[DFT (r2SCAN)] amorphous InGaZnO₄ cooled from the melt at 270 K/ps, In atom (bonded to 5 O; 3.53 Å from the defect) at an O vacancy (charge 0; the missing O was bonded to 2 In and 2 Zn; nearest metals In at 1.4 Å, Zn at 2.0 Å, Zn at 2.0 Å, Zn at 3.3 Å and Ga at 3.3 Å) (remark: such values missed their lab check, which had only other elements; a learned potential made the glass; the structure isn't a minimum in HSE06; includes a lasting rearrangement of the glass): C_Q(¹¹⁵In) = -176 MHz, asymmetry parameter of the nuclear quadrupole interaction = 0.84